1. cubic Pr6Mg23C (space group Fm-3m, No. 225): DFT-r2SCAN elastic modulus c11 63.0 GPa, elastic modulus c12 31.7 GPa, elastic modulus c44 35.6 GPa
2. monoclinic Sr2CaSnSe4 (space group P2/m, No. 10): r²SCAN+rVV10 elastic modulus c11 87.7 GPa, elastic modulus c12 25.8 GPa, elastic modulus c13 37.0 GPa, elastic modulus c22 87.8 GPa, elastic modulus c23 35.9 GPa, elastic modulus c33 80.0 GPa
3. monoclinic FeCo4Al (space group C2/m, No. 12): DFT-r2SCAN elastic modulus c44 153 GPa, elastic modulus c55 117 GPa, elastic modulus c66 157 GPa, elastic modulus c15 -43.9 GPa, elastic modulus c25 0.4 GPa, elastic modulus c35 50.6 GPa
4. Sc2ZrZn5 (space group I4/mmm): DFT-r2SCAN elastic modulus c11 157 GPa, elastic modulus c12 38.4 GPa, elastic modulus c13 82.9 GPa, elastic modulus c33 114 GPa, elastic modulus c44 60.6 GPa, elastic modulus c66 27.1 GPa
5. orthorhombic Cu11Sb3 (space group Amm2, No. 38): DFT-r2SCAN elastic modulus c44 27.8 GPa, elastic modulus c55 53.3 GPa, elastic modulus c66 53.4 GPa
6. Ti3Mn2Al3 (space group Immm): DFT-r2SCAN elastic modulus c11 154 GPa, elastic modulus c12 83.7 GPa, elastic modulus c13 75.6 GPa, elastic modulus c22 144 GPa, elastic modulus c23 70.8 GPa, elastic modulus c33 127 GPa
7. tetragonal Y2AsP (space group P4/mmm, No. 123): DFT-r2SCAN elastic modulus c11 162 GPa, elastic modulus c12 64.9 GPa, elastic modulus c13 29.2 GPa, elastic modulus c33 199 GPa, elastic modulus c44 48.6 GPa, elastic modulus c66 84.6 GPa
8. triclinic Tl3SbS4 (space group P-1, No. 2): r²SCAN+rVV10 elastic modulus c44 8.5 GPa, elastic modulus c55 6.8 GPa, elastic modulus c66 9.4 GPa, elastic modulus c14 0.6 GPa, elastic modulus c15 0.6 GPa, elastic modulus c16 0.6 GPa
9. La6GeSb5 (space group C2/m): r²SCAN+rVV10 elastic modulus c11 91.3 GPa, elastic modulus c12 33.3 GPa, elastic modulus c13 46.3 GPa, elastic modulus c22 92.3 GPa, elastic modulus c23 47.2 GPa, elastic modulus c33 77.9 GPa
10. rhombohedral Ta3Mo(PO4)6 (space group R3, No. 146): r²SCAN+U elastic modulus c11 132 GPa, elastic modulus c12 26.8 GPa, elastic modulus c13 47.3 GPa, elastic modulus c33 72.6 GPa, elastic modulus c44 56.9 GPa, elastic modulus c14 -14.0 GPa
11. monoclinic Fe2AsP3 (space group Pm, No. 6): DFT-r2SCAN elastic modulus c11 413 GPa, elastic modulus c12 115 GPa, elastic modulus c13 78.8 GPa, elastic modulus c22 307 GPa, elastic modulus c23 31.6 GPa, elastic modulus c33 448 GPa
12. monoclinic Sb2F7 (space group P21/m, No. 11): r²SCAN+rVV10 elastic modulus c11 41.1 GPa, elastic modulus c12 8.9 GPa, elastic modulus c13 13.8 GPa, elastic modulus c22 63.7 GPa, elastic modulus c23 16.6 GPa, elastic modulus c33 60.0 GPa
13. monoclinic Ca2Rh2Zn (space group C2/c, No. 15): DFT-r2SCAN elastic modulus c46 5.2 GPa
14. orthorhombic CsPrCdSe3 (space group Cmcm, No. 63): r²SCAN+rVV10 elastic modulus c44 7.2 GPa, elastic modulus c55 22.1 GPa, elastic modulus c66 16.2 GPa
15. Ba2Mg2Zn3 (space group C2/m): DFT-r2SCAN elastic modulus c44 18.2 GPa, elastic modulus c55 13.1 GPa, elastic modulus c66 18.6 GPa, elastic modulus c15 7.5 GPa, elastic modulus c25 -1.0 GPa, elastic modulus c35 -5.0 GPa
16. rhombohedral Cu2S (dicopper sulfide) (space group R-3m, No. 166): DFT-r2SCAN elastic modulus c11 73.0 GPa, elastic modulus c12 46.7 GPa, elastic modulus c13 0.2 GPa, elastic modulus c33 25.5 GPa, elastic modulus c44 15.7 GPa, elastic modulus c14 11.4 GPa
17. monoclinic Ca4IrZn (space group C2/c, No. 15): DFT-r2SCAN elastic modulus c46 1.7 GPa
18. Cu2HgSnSeS3 (space group Cm): DFT-r2SCAN elastic modulus c44 30.8 GPa, elastic modulus c55 32.3 GPa, elastic modulus c66 14.4 GPa, elastic modulus c15 -0.8 GPa, elastic modulus c25 0.7 GPa, elastic modulus c35 -0.1 GPa
19. TiV2Ru (space group Immm): DFT-r2SCAN elastic modulus c11 393 GPa, elastic modulus c12 143 GPa, elastic modulus c13 105 GPa, elastic modulus c22 355 GPa, elastic modulus c23 155 GPa, elastic modulus c33 341 GPa
20. hexagonal SrTaGe3 (space group P63/mmc, No. 194): DFT-r2SCAN elastic modulus c11 186 GPa, elastic modulus c12 59.2 GPa, elastic modulus c13 47.6 GPa, elastic modulus c33 170 GPa, elastic modulus c44 63.1 GPa
21. Ba2Pd4AuGe3 (space group P-4m2): DFT-r2SCAN elastic modulus c11 117 GPa, elastic modulus c12 57.7 GPa, elastic modulus c13 81.6 GPa, elastic modulus c33 111 GPa, elastic modulus c44 25.9 GPa, elastic modulus c66 11.2 GPa
22. Ca2Rh3As2 (space group C2/m): DFT-r2SCAN elastic modulus c11 123 GPa, elastic modulus c12 58.2 GPa, elastic modulus c13 35.4 GPa, elastic modulus c22 109 GPa, elastic modulus c23 67.1 GPa, elastic modulus c33 161 GPa
23. GaTi3VSe8 (space group R3m): DFT-r2SCAN elastic modulus c11 114 GPa, elastic modulus c12 37.8 GPa, elastic modulus c13 28.7 GPa, elastic modulus c33 102 GPa, elastic modulus c44 30.7 GPa, elastic modulus c14 5.5 GPa
24. triclinic Ca4Mn3SbO12 (space group P-1, No. 2): r²SCAN+U elastic modulus c44 113 GPa, elastic modulus c55 101 GPa, elastic modulus c66 68.7 GPa, elastic modulus c14 0.3 GPa, elastic modulus c15 -1.7 GPa, elastic modulus c16 1.9 GPa